Simulation summary

Compound, Space group, System, Method, Result
Sn7C, P-43m, -3% biaxial strain in the (001) plane, PBE, cell volume per atom 30.2 Å³ per atom
monoclinic CoCuTe3, C2/m, "(001) plane strained biaxially by +2%, remaining dimensions unchanged", rev-vdW-DF2, avg. NN distance r_NN 2.605 Å; minimum first-shell coordination distance d_min of Co 2.385 Å; d_max from Co to its first coordination shell 2.613 Å